First-principles data

isolated HfO2(010) slab of 6 cation layers cleaved from the bulk polar orthorhombic Pmn21 phase, indices for (a, b, c) = (3.4, 5.1, 3.8) Å, 1 H2O(ads) per 26 Å² on each side
functional: r2SCAN+rVV10
remark: not checked against measurements
mean Bader charge of the cations in cation layer 1, counted inward from the surface and averaged over the two faces: 2.65 e
mean Bader charge of the cations in cation layer 2, counted inward from the surface and averaged over the two faces: 2.66 e
mean Bader charge of the cations in cation layer 3, counted inward from the surface and averaged over the two faces: 2.66 e

unsupported (100) nanosheet comprising 6 cationic layers of antipolar Pbca-Hf0.5Zr0.5O2, hkl relative to a 10.0 Å × 5.2 Å × 5.1 Å cell, alternating Hf and Zr cation planes, each surface covered with 2 HCl per 27 Å² cell
functional: r2SCAN+rVV10
remark: not checked against measurements
mean Bader charge of the cations in cation layer 1, counted inward from the surface and averaged over the two faces: 2.62 e
mean Bader charge of the cations in cation layer 2, counted inward from the surface and averaged over the two faces: 2.67 e
mean Bader charge of the cations in cation layer 3, counted inward from the surface and averaged over the two faces: 2.67 e

freestanding Ga2O3 membrane with (010) faces and 10 cation layers, taken from the β polymorph (C2/m), indices for (a, b, c) = (12.2, 3.0, 5.8) Å, 2 H2O(ads) per 69 Å² on each side
functional: r2SCAN+rVV10
remark: not checked against measurements; sensitive to the arrangement of H
mean Bader charge of the cations in cation layer 1 from the higher-vacuum-level face: 1.91 e
mean Bader charge of the cations in cation layer 2 from the higher-vacuum-level face: 1.92 e
mean Bader charge of the cations in cation layer 3 from the higher-vacuum-level face: 1.96 e
mean Bader charge of the cations in cation layer 4 from the higher-vacuum-level face: 1.95 e
mean Bader charge of the cations in cation layer 5 from the higher-vacuum-level face: 1.96 e
mean Bader charge of the cations in cation layer 6 from the higher-vacuum-level face: 1.96 e